tetragonal Ni8Pd (space group No. 139); r²SCAN; magnetization: 0.75 T; spin polarization P at the Fermi energy: -76 %
SrCa4Zn5 (space group P4/mmm); r²SCAN; absorption cross section per unit volume of a small sphere in water from 400 to 700 nm: 33 μm²/μm³; absorption cross section per unit volume of a small sphere in water from 700 to 1350 nm: 7.4 μm²/μm³
SrPtSn3 (space group I4mm); r²SCAN; free-carrier plasma energy without interband screening: 4.24 eV; lowest principal unscreened plasma frequency: 3.83 eV; lowest-energy plasmon: 12.36 eV; total solar absorptance of an opaque surface: 41 %; T_lum (film thickness 10 nm): 21 %; spectral width of the hyperbolic regime: 0.00 eV
tetragonal Y2MoO6 (space group No. 142); r²SCAN; ∂E_g/∂p: -49.5 meV/GPa; calculated derivative of the band gap with respect to ln V: 6.06 eV; calculated change in the smallest direct energy gap per unit volumetric strain: 5.45 eV; bulk modulus under hydrostatic loading: 122 GPa